Cu2O (space group Pn-3m), Ta on Cu's site by hybrid DFT (HSE06) (remark: a charge may not be stable) => upper limit of the stable charge-state range 3 e
diamond (C), Hf_C by DD-RSH-CAM => upper limit of the stable charge-state range 1 e, lowest value of q among the stable charge states -1 e
GaAl7N8 (space group Cm), Er_Ga, alloy with an ordered atomic arrangement by DD-RSH-CAM => upper limit of the stable charge-state range 1 e, lowest value of q among the stable charge states 0.00 e
beta-SiC, Se_C by hybrid DFT (HSE06) (remark: a further charge may be stable) => upper limit of the stable charge-state range 2 e, lowest value of q among the stable charge states 0.00 e
InAl7N8 (space group Cm), Mg_In, alloy with an ordered atomic arrangement by hybrid DFT (HSE06) (remark: a further charge may be stable; not checked against measurements) => upper limit of the stable charge-state range 0.00 e, lowest value of q among the stable charge states -1 e
h-BN, Ti_i by DD-RSH-CAM (remark: a lower state may be missing; this method missed its lab check) => upper limit of the stable charge-state range 2 e, lowest value of q among the stable charge states -1 e
2H-MoS2 (space group P63/mmc), Si on S's site by DD-RSH-CAM => upper limit of the stable charge-state range 0.00 e, lowest value of q among the stable charge states -2 e
greenockite (CdS), N_i by hybrid DFT (HSE06) (remark: a lower state may be missing; a charge may not be stable; this method missed its lab check) => upper limit of the stable charge-state range 2 e